Within PBEsol, Ba2MgF6 (space group I4/mmm) (-0.75% biaxial strain in the (001) plane) is found to have a theoretical band gap of 6.88 eV.
monoclinic In₄NP₃ (space group Cm, No. 8) was studied in PBEsol, where its energy of formation equals -0.07 eV/atom.
Within PBE0-1/3, GaAl2As3 (space group P3m1) (+1% biaxial strain in the (10-10) plane) is found to have a theoretical band gap of 3.13 eV.
Sn2Si3C4Ge (space group R3m) was studied in PBEsol, where its elastic Debye temperature equals 538.7 K.
tetragonal Al₂Ag₂La (space group I4/mmm, No. 139) (+3% uniaxial strain along [110]) was studied in PBEsol, where its density of states within about 0.2 eV of the Fermi level equals 0.598 states/eV per atom, its energy relative to the unstrained cell equals 3.467 meV/atom and its uniaxial stress, positive in tension equals 1.805 GPa.
tetragonal AlScN₂ (space group P4/mmm, No. 123) (at 2 GPa) was studied in DD-PBE0, where its theoretical smallest direct gap equals 1.364 eV.
monoclinic AgCoTe₄ (space group P2/m, No. 10) (at 1.5 GPa) was studied in HSE06, where its theoretical band gap equals 0.00 eV.
triclinic Cu₂TeI₅Br (space group P1, No. 1) was studied in HSE06+D3(BJ), where its volume equals 31.9 Å³/atom.
tetragonal AlGa₂AgLa (space group I4̄m2, No. 119) was studied in r²SCAN, where its resistivity from phonons at 300 K (in the basal plane) equals 15.81 μΩ cm, its resistivity from phonons at 300 K (along c) equals 30.15 μΩ cm, its electron-phonon coupling constant λ equals 0.274 and its electrons' mean free path at 300 K equals 13.29 nm.
rhombohedral Hf₅C₂Ge₂Sn (space group R3m, No. 160) was studied in HSE06, where its volume equals 20.6 Å³/atom.
Within optB86b-vdW, monoclinic Rh₄Ta₃Hf (space group Cm, No. 8) is found to have a density of states within about 0.2 eV of the Fermi level of 0.778 states/eV per atom.
LaLuCu2O2Se2 (space group P4mm) was studied in PBEsol (remark: doubtful), where its static permittivity equals 21.2.